Simulation summary

At the PBE level, OsGa [Pm-3m, #221] shows a density of 15.26 g/cm³, a cohesive energy of 5.39 eV/atom and a states at Fermi level of 0.77 per eV per atom.
At the r²SCAN level, PaUTi [P-6m2, #187] shows a density of 14.14 g/cm³, an energy above competing phases of 18 meV/atom, a cohesive energy of 5.54 eV/atom and a states at Fermi level of 1.11 per eV per atom.
According to r²SCAN, SrW2P2 [I4/mmm, #139] has an energy of formation of -0.54 eV/atom.
According to PBE, Li2B4O7 [C2, #5] has a net moment of 0.00 μB/atom.
According to HSEsol, Rb2Cu3GaTe4 [C222, #21] has a net moment of 0.00 μB/atom.
According to PBE, Zr2Mn3Sn [R-3m, #166] has an energy of formation of -0.15 eV/atom.
At the r²SCAN+rVV10 level, Rb3BiBr6 [R3, #146] shows an energy of formation of -1.53 eV/atom.
According to PBE, Zr2Rh [I4/mcm] has a volume of 20.0 Å³/atom.
At the r²SCAN level, MgPdCuIn [F-43m, #216] shows a calculated band gap of 0.00 eV.
At the r²SCAN+U level, Li2AgFeO4 [I-4m2, #119] shows a bulk modulus of 124 GPa.
According to r²SCAN+U, MnPdF3 [P4/mmm, #123] has a calculated band gap of 0.00 eV.
At the PBE level, SmRuSi [P4/nmm, #129] (remark: 4f levels left out) shows a calculated band gap of 0.00 eV.